Calculated properties

## bond cleavage in H2O2* yielding OOH* and H* on the (111) facet of Ir after preadsorption of 1.9 C5H4Et per nm², A = 1.61 nm²
harmonic transition-state theory on r²SCAN+rVV10//rev-vdW-DF2 results
remark: the same calculation in rev-vdW-DF2 missed its lab check on clean surfaces' barriers; any barrier to entering the layer is left out
log10 of the unblocked reaction probability per gas-surface encounter at 300 °C (no blocking by the layer): 0.0